Calculated properties

Task: estimate the DFT (r2SCAN) result for recoil-free γ-ray resonance absorption by antimony-121 in PtSb2Ti5 (#140).
Answer: chemical isomer shift of antimony with respect to InSb 2.21 mm/s, Sb Mössbauer quadrupole coupling constant e²qQ -6.09 mm/s, main component V_zz of the EFG tensor at Sb 13.9 ×10²¹ V/m² and η_Q(Sb) 0.66

Task: estimate the DFT (r2SCAN) result for Ni2ScSn (#194).
Answer: CIELAB lightness 73, CIE 1976 a* coordinate 0.00, b* 3 and chroma (C*_ab) 3

Task: estimate the DFT (r2SCAN) result for MoTa6 (#139).
Answer: reflectance at a wavelength of 450 nm 47 %, reflectance at a wavelength of 550 nm 45 %, reflectance at a wavelength of 633 nm 47 % and reflectance at a wavelength of 650 nm 48 %

Q: What does GW (G0W0 from r2SCAN) give for N2O3Zr3 (#36)?
A: The calculated direct gap E_g^dir is 4.45 eV, the quasiparticle renormalization factor Z at the VBM is 0.77, the quasiparticle renormalization factor Z at the CBM is 0.79, the calculated E_g (with SOC) is 4.37 eV and the calculated smallest same-k valence-to-conduction gap with SOC is 4.45 eV.

Q: What does DFT (r2SCAN) give for Au3LaZn9 (#12)?
A: The abs. cross section per particle volume (small sphere in water, 400–700 nm) is 19 μm²/μm³ and the abs. cross section per particle volume (small sphere in water, 700–1350 nm) is 3.3 μm²/μm³.

Q: What does r2SCAN+rVV10 give for ordered Hf0.5Zr1.5BiSb (#156)?
A: The C11 is 131 GPa, the C12 is 73.6 GPa, the C13 is 81.6 GPa, the C33 is 143 GPa, the C44 is 92.5 GPa and the C14 is -0.6 GPa.

Task: estimate the DFT (r2SCAN) result for Ti6NiTe2 (P-62m).
Answer: atomic volume 17 Å³/atom

Q: What does r2SCAN shifted to the HSE06 gap with spin–orbit coupling give for BiMg3Sb (#2)?
A: The n_a(589 nm) is 3.71, the principal index of refraction at λ = 589 nm with vibration direction 39° from c is 3.78 and the refractive index n at 33° from [010] (λ = 589 nm) is 4.08.

Q: What does DFT (r2SCAN) give for Pt2SiTb (#62)?
A: The mean net atomic charge of Tb from Bader analysis is 1.71 e, the mean net atomic charge of Pt from Bader analysis is -1.18 e and the mean net atomic charge of Si from Bader analysis is 0.66 e.

Task: estimate the r2SCAN+U result for CrF5Ga (#15).
Answer: atomic volume 13 Å³/atom

Q: What does hybrid DFT (HSE06) give for orthorhombic Cl3KMg?
A: The calculated band-gap energy is 6.1 eV.

Task: estimate the DFT (r2SCAN) result for O8SiSn6 (#216).
Answer: E(VB) − E(VB−1) 0.00 eV